Calculations on the aqueous equilibrium [NbO(OH)3(H2O)2] + NH3 ⇌ [NbO(NH3)(OH)3(H2O)] + H2O with r²SCAN-D4/SMD//B3LYP-D4 with 12 explicit outer waters (remark: not checked against measurements, and ωB97M-V/SMD's mean absolute error on binding constants is 1.8 log units) yield a base-10 logarithm of the equilibrium constant at 25 °C of 2.4.
Calculations on the aqueous equilibrium [TaO(OH)4(H2O)]⁻ + C6H8O7 ⇌ [Ta(C6H5O7)(OH)3]⁻ + 3 H2O (ligand, in any protonation state: citrate) with ωB97M-V/SMD//B3LYP-D4 with 12 explicit outer waters (remark: not checked against measurements, and ωB97M-V/SMD's mean absolute error on binding constants is 1.8 log units) yield a base-10 logarithm of the equilibrium constant at 25 °C of 14.7 and a ΔG°_rxn(25 °C) of -83.8 kJ mol⁻¹.
Calculations on Ti(OH)4(H2O)2(aq) + H⁺ + CH3O3S⁻ = Ti(CH3O3S)(OH)3(H2O)2(aq) + H2O (ligand, in any protonation state: methanesulfonate) with DLPNO-CCSD(T)/CBS//B3LYP-D4 plus ωB97M-V/SMD solvation with no outer waters and a literature proton hydration energy (remark: not checked against measurements, and ωB97M-V/SMD's mean absolute error on binding constants is 8.1 log units) yield a base-10 logarithm of the equilibrium constant at 25 °C of 7.2.
With r²SCAN-D4/SMD//B3LYP-D4 with 12 explicit outer waters, we obtain for the aqueous equilibrium [MoO3(OH)]⁻ + C2H2O4 ⇌ [MoO2(C2O4)(OH)(H2O)]⁻ (ligand, in any protonation state: oxalate) (remark: not checked against measurements, and ωB97M-V/SMD's mean absolute error on binding constants is 1.8 log units) a base-10 logarithm of the equilibrium constant at 25 °C of 4.7.
With DLPNO-CCSD(T)/CBS//B3LYP-D4 plus ωB97M-V/SMD solvation with no outer waters, we obtain for the aqueous ligand exchange reaction [SiO2(OH)2]²⁻ + C3H6O3 → [SiO(C3H4O3)(OH)2]²⁻ + H2O (ligand, in any protonation state: L-lactate) (remark: not checked against measurements, and ωB97M-V/SMD's mean absolute error on binding constants is 8.1 log units) a base-10 logarithm of the equilibrium constant at 25 °C of 14.4.
With r²SCAN-D4/SMD//B3LYP-D4 with 12 explicit outer waters, we obtain for [TiF(OH)3(H2O)2](aq) + HF(aq) = [TiF2(OH)2(H2O)2](aq) + H2O (remark: not checked against measurements, and ωB97M-V/SMD's mean absolute error on binding constants is 1.8 log units) a base-10 logarithm of the equilibrium constant at 25 °C of 6.2.
Calculations on the aqueous equilibrium [WO3(OH)]⁻ + C2H2O4 ⇌ [WO2(C2O4)(OH)(H2O)]⁻ (ligand, in any protonation state: oxalate) with PBE0-D3(BJ)/SMD//B3LYP-D4 with no outer waters (remark: not checked against measurements, and ωB97M-V/SMD's mean absolute error on binding constants is 8.1 log units) yield a base-10 logarithm of the equilibrium constant at 25 °C of 9.1.
With ωB97M-V/C-PCM//B3LYP-D4 with no outer waters, we obtain for the formation of [MoO2(PO4)(OH)(H2O)]²⁻ from [MoO4]²⁻ and H3PO4 in aqueous solution (ligand, in any protonation state: phosphate) (remark: not checked against measurements, and ωB97M-V/SMD's mean absolute error on binding constants is 8.1 log units) a base-10 logarithm of the equilibrium constant at 25 °C of 10.5.